formula & space group & system & theory & result \\
\hline
rutile tungsten dioxide & - & at the lattice parameters of IrO$_{2}$ & LAK & density of states within about 0.2 eV of the Fermi level 0.931 states/eV per atom \\
Lu4Ti3O12 & R-3 & - & HSEsol & computed smallest direct gap 4.149 eV \\